Calculated properties

formula & theory & result \\
\hline
cubic ZnSe(111)A/orthorhombic La3TaO7(110) interface & r2SCAN+rVV10 with HSE06 band edges & band offset VBM(ZnSe) − VBM(La3TaO7) 1.59 eV; band offset CBM(ZnSe) − CBM(La3TaO7) -0.994 eV \\
orthorhombic InS(010)/rhombohedral Sr2NI(0001) interface, coincidence cell 2 & r2SCAN+rVV10 with HSE06 band edges & band offset VBM(InS) − VBM(Sr2NI) -1.18 eV; band offset CBM(InS) − CBM(Sr2NI) -2.09 eV \\